amorphous InGaZnO4 of low density (4.75 g/cm³), O atom (bonded to 1 In, 1 Ga and 1 Zn; 3.91 Å from the defect) at an O vacancy holding one H (charge +1; as H on metal; the missing O was bonded to 2 In, 1 Ga and 1 Zn; nearest metals Zn at 2.1 Å, Ga at 2.2 Å, In at 2.6 Å, In at 2.7 Å and Ga at 3.3 Å); r2SCAN (remark: such values missed their lab check; a learned potential made the glass); ¹⁷O quadrupolar coupling constant C_Q 4.80 MHz; η$_{Q}$ 0.47